First-principles data

clean Pt(111), one impact of a neutral 6.8 eV Xe atom, incident at 45° from the normal, on a line that passes 0.94 Å from Pt at the top and 1.90 Å from Pt at the top, slab at 0 K; r2SCAN molecular dynamics (remark: not checked against measurements; one trajectory, not a mean); reflected Xe kinetic energy 4.12 eV; retained energy fraction of reflected Xe 60.6 %; Xe reflection angle (from the surface normal) 57 degrees; scattering angle of reflected Xe relative to the incident direction 78 degrees